formula	symmetry	system	theory	surface energy of the lowest termination of (101) [J/m²]
trigonal Gd1 O6 Sc1 Te1	P321	face: (1 0 1)	r²SCAN	1.18